Formula  Symmetry  System  Method  non-dissociative H2 adsorption energy with the r2SCAN functional [eV]
RhTi3Se6  R-3  (0001) surface  r²SCAN  -0.37
triclinic Y6Mg3O2N2Se6F2 (-2 1 2)  P-1, No. 2  -  r²SCAN  -0.15
double perovskite Sr2NdTaO6 (1 0 0)  -  -  r²SCAN  -0.14
tetragonal Na2ZnGeO4 (1 0 0)  I-4, No. 82  -  r²SCAN  -0.11
tetragonal SrRhGe3 (0 0 1)  P4/nmm, No. 129  -  r²SCAN  -0.10
tetragonal Ti5Si4 (1 1 0)  P41212, No. 92  -  r²SCAN  -0.35
Ni4Cu7Ga  P63  (0001) surface  r²SCAN  -0.37
TiGeO4  Cmmm  (100) surface  r²SCAN  -0.10
monoclinic HfSnO4 (1 1 1)  P2/c, No. 13  -  r²SCAN  -0.21
tetragonal Ni2Cu2Zn3Sn (1 1 2)  P-4m2, No. 115  -  r²SCAN  -0.18
tetragonal MoGaAl (0 0 1)  I41/amd, No. 141  -  r²SCAN  -0.67
hexagonal LiRhCdSn (10-10)  P63mc, No. 186  -  r²SCAN  -0.08
Ba8MgMn3O12  Pm  (011) surface  r²SCAN  -0.15
Ca2ZrO4  Pbam  (101) surface  r²SCAN  -0.14
cubic HoGa3 (2 1 1)  Pm-3m, No. 221  -  r²SCAN  -0.26
tetragonal Ta16Ru7 (0 0 1)  I4/mmm, No. 139  -  r²SCAN  -0.70